Computed values

Compound & Symmetry & Method & Result \\
\hline
BaAs$_{2}$ & Pc, monoclinic & r²SCAN+rVV10 & modulus of elasticity in shear 21.0 GPa; Young's modulus (Y) 53.1 GPa; negative ratio of transverse to axial strain 0.27; theoretical density 5.40 g/cm3; bulk modulus under hydrostatic loading 37.9 GPa; universal anisotropic index 0.16 \\
BaCu3Zn9 & C2/m & r²SCAN & electric field gradient V$_{zz}$ at Ba 9.18 ×10²¹ V/m²; EFG asymmetry parameter η at the Ba site 0.15; magnitude of C$_{Q}$(Ba) 52.4 MHz; highest nuclear quadrupole resonance frequency of barium 26.3 MHz \\
Fe2AsP3 & Pm & r²SCAN & n(P 3p) per atom summed over filled states 3.4; VBM-referenced center of mass of the occupied P 3p partial DOS -3.84 eV \\
Mg3MnO4 & Pmmm & r²SCAN+U & energy separation to the next valence band of the same spin 0.01 eV \\
FeNiSi$_{2}$ & Cm, monoclinic & r²SCAN & calculated bandgap energy 0.00 eV \\
Pd$_{3}$GeSe & Pmc2$_{1}$, orthorhombic & r²SCAN & small-sphere absorption in water over the 400–700 nm range 18 μm²/μm³; small-sphere absorption in water over the 700–1350 nm range 5.5 μm²/μm³ \\
Ca$_{3}$Zn$_{4}$Al$_{2}$ & C2/m, monoclinic & r²SCAN & single-crystal elastic constant C11 80.1 GPa; single-crystal elastic constant C12 42.2 GPa; single-crystal elastic constant C13 28.9 GPa; single-crystal elastic constant C22 103 GPa; single-crystal elastic constant C23 27.5 GPa; single-crystal elastic constant C33 85.1 GPa \\
Sc4In3Ga & P4/mmm & r²SCAN & interband part of Im ε(ω) at a photon energy of 0.5 eV 44; interband part of Im ε(ω) at a photon energy of 0.75 eV 34; interband part of Im ε(ω) at a photon energy of 1 eV 25; interband part of Im ε(ω) at a photon energy of 1.25 eV 17; interband part of Im ε(ω) at a photon energy of 1.5 eV 17; interband part of Im ε(ω) at a photon energy of 2 eV 17 \\
CaRhPN & P4/nmm, tetragonal & r²SCAN & modulus of elasticity in shear 77.3 GPa; Young's modulus (Y) 197 GPa; negative ratio of transverse to axial strain 0.27; theoretical density 5.24 g/cm3; bulk modulus under hydrostatic loading 143 GPa; universal anisotropic index 0.40 \\
CaPtIn3 & I4mm & r²SCAN & unscreened plasma energy of the conduction electrons 5.96 eV; smallest principal Drude plasma energy ħω_p 5.83 eV; lowest bulk plasmon energy 11.45 eV; quasi-static Q$_{LSPR}$ (−ε$_{1}$/ε$_{2}$) at 633 nm 0.18; absorptance averaged over the solar spectrum in the opaque limit 36 %; T$_{vis}$ of a 10 nm film 25 % \\
Sr2CaPd & Pnma & r²SCAN & worst-axis resistivity scaling figure of merit ρ$_{0}$ × λ 50.2 ×10⁻¹⁶ Ω m² \\
RaAuF$_{6}$ & P$\bar{1}$, triclinic & HSE & calculated bandgap energy 2.61 eV \\
YPd$_{8}$Au$_{2}$ & C2/m, monoclinic & r²SCAN & DOS at the Fermi level 0.65 per eV per atom \\
Ba$_{3}$AgZn$_{2}$ & P4/mmm, tetragonal & r²SCAN & Ba 5d contribution to N(E$_{F}$) in states per eV per Ba atom 1.27; Ag 4d contribution to N(E$_{F}$) in states per eV per Ag atom 0.042; Zn 3d contribution to N(E$_{F}$) in states per eV per Zn atom 0.008 \\
Sc$_{6}$ZnP$_{2}$Se$_{3}$ & C2/m, monoclinic & r²SCAN & DOS at the Fermi level 0.35 per eV per atom \\
BaMn$_{2}$TiSi$_{2}$O$_{10}$ & P2$_{1}$/m, monoclinic & r²SCAN+U & n(Si 3p) per atom summed over filled states 0.9; VBM-referenced center of mass of the occupied Si 3p partial DOS -5.01 eV; n(O 2p) per atom summed over filled states 5.1; VBM-referenced center of mass of the occupied O 2p partial DOS -3.15 eV \\
CaAuAs & P6$_{3}$/mmc, hexagonal & r²SCAN & DOS at the Fermi level 0.030 per eV per atom \\
CuAg$_{2}$Zn$_{8}$ & C2/m, monoclinic & r²SCAN & electric field gradient V$_{zz}$ at Cu -0.62 ×10²¹ V/m²; EFG asymmetry parameter η at the Cu site 0.37; magnitude of C$_{Q}$(Cu) 3.27 MHz; highest nuclear quadrupole resonance frequency of copper 1.67 MHz; electric field gradient V$_{zz}$ at Ag -1.29 ×10²¹ V/m²; EFG asymmetry parameter η at the Ag site 0.95 \\
CaIrGaSn & C2/m & r²SCAN & electric field gradient V$_{zz}$ at Ca -3.61 ×10²¹ V/m²; EFG asymmetry parameter η at the Ca site 0.77; magnitude of C$_{Q}$(Ca) 3.56 MHz; highest nuclear quadrupole resonance frequency of calcium 0.715 MHz; electric field gradient V$_{zz}$ at Ga 9.17 ×10²¹ V/m²; EFG asymmetry parameter η at the Ga site 0.21 \\
MgCuIn & P$\bar{6}$2m, hexagonal & r²SCAN & reflectivity for light of wavelength 450 nm 78 %; reflectivity for light of wavelength 550 nm 73 %; reflectivity for light of wavelength 633 nm 69 %; reflectivity for light of wavelength 650 nm 68 % \\
CoIrPd & Pmmn, orthorhombic & r²SCAN & formation energy 0.07 eV/atom \\
BaHgBe$_{2}$F$_{8}$ & C2/m, monoclinic & r²SCAN & avg. Bader vol. (Ba) 24.7 Å³; avg. Bader vol. (Hg) 18.3 Å³; avg. Bader vol. (Be) 1.3 Å³; avg. Bader vol. (F) 15.3 Å³ \\
La$_{2}$Pd$_{3}$GaAl$_{4}$ & P$\bar{4}$m2, tetragonal & r²SCAN & n(La 5d) per atom summed over filled states 2.1; occupied La 5d band centre relative to E$_{F}$ -2.18 eV; n(La 4f) per atom summed over filled states 0.1; occupied La 4f band centre relative to E$_{F}$ -1.74 eV; n(Pd 4d) per atom summed over filled states 9.3; occupied Pd 4d band centre relative to E$_{F}$ -3.56 eV \\
SrZr4(PO4)6 & R-3 & HSE & calculated bandgap energy 6.42 eV \\